formula & space group & system & method & remark & result \\
\hline
wurtzite AlN & - & Li$_{Al}$-H$_{i}$, charge 0, spin 1/2, about Cs symmetry, nucleus: N with 3 Al at 1.82 to 1.85 Å and 1 Li at 1.89 Å, 3.41 Å from the atom with the most spin, mean of 2 alike & r²SCAN on HSE06 geometries & - & ¹⁴N NQCC -0.55 MHz; spin density integrated over the atom's Voronoi cell 0.042 electrons \\
wurtzite GaN & P6$_{3}$mc & Pt$_{i}$, charge +3, spin 1/2, about C1 symmetry, nucleus: N with 4 Ga at 1.96 to 2.03 Å and 1 Pt at 2.39 Å, 2.39 Å from the atom with the most spin & r²SCAN on HSE06 geometries & this charge is never the stable one; the sign means little, as η is near 1 & ¹⁴N NQCC 1.25 MHz \\